DFT results

At the HSE level, Ti on Si's site in beta-Si3N4 [P63/m] (neutral) (remark: its small supercell probably lowers the symmetry) shows an on-site force constant of Ti (softest direction) of 28.0 eV/Å², an on-site force constant of Ti (intermediate direction) of 32.9 eV/Å² and an on-site force constant of Ti (stiffest direction) of 39.4 eV/Å². According to GGA-PBEsol, Ti replacing Ga (Ti(Ga)) in beta-Ga2O3 [C2/m] (Ga_oct site, defect charge +1) has an on-site force constant of Ti (softest direction) of 18.0 eV/Å², an on-site force constant of Ti (intermediate direction) of 20.8 eV/Å² and an on-site force constant of Ti (stiffest direction) of 24.7 eV/Å². At the GGA-PBEsol level, Ti replacing Ga (Ti(Ga)) in ZnInGaO4 [R3m] (ordered model, q = +1) (remark: its small supercell probably lowers the symmetry) shows an on-site force constant of Ti (softest direction) of 18.7 eV/Å², an on-site force constant of Ti (intermediate direction) of 30.1 eV/Å² and an on-site force constant of Ti (stiffest direction) of 30.1 eV/Å². According to r²SCAN, Ti replacing Hf (Ti(Hf)) in monoclinic HfO2 [P2_1/c] (neutral charge state) has an on-site force constant of Ti (softest direction) of 17.4 eV/Å², an on-site force constant of Ti (intermediate direction) of 19.1 eV/Å² and an on-site force constant of Ti (stiffest direction) of 20.6 eV/Å². At the HSE level, Ti at an interstitial site (Ti(i)) in C [Fd-3m] (neutral charge state) (remark: from a small supercell, whose images affect the defect strongly) shows an on-site force constant of Ti (softest direction) of 56.1 eV/Å², an on-site force constant of Ti (intermediate direction) of 56.1 eV/Å² and an on-site force constant of Ti (stiffest direction) of 111 eV/Å². At the GGA-PBEsol level, Ti replacing Al (Ti(Al)) in wurtzite AlN [P6_3mc] (q = +1) shows an on-site force constant of Ti (softest direction) of 24.5 eV/Å², an on-site force constant of Ti (intermediate direction) of 30.3 eV/Å² and an on-site force constant of Ti (stiffest direction) of 30.3 eV/Å². According to HSE, Ti replacing C (Ti(C)) in 3C-SiC [F-43m] (q = +2, off-site relaxation to a geometry resembling Ti_i + neighboring vacancy) (remark: from a small supercell, whose images affect the defect strongly) has an on-site force constant of Ti (softest direction) of 24.2 eV/Å², an on-site force constant of Ti (intermediate direction) of 33.4 eV/Å² and an on-site force constant of Ti (stiffest direction) of 33.4 eV/Å². According to GGA-PBEsol, Ti replacing Al (Ti(Al)) in B3 AlAs (q = +1) has an on-site force constant of Ti (in any direction) of 12.0 eV/Å². At the r²SCAN level, Ti replacing B (Ti(B)) in zinc-blende BP (charge state +1, Ti relaxed off-center) shows an on-site force constant of Ti (softest direction) of 6.8 eV/Å², an on-site force constant of Ti (intermediate direction) of 26.4 eV/Å² and an on-site force constant of Ti (stiffest direction) of 26.4 eV/Å².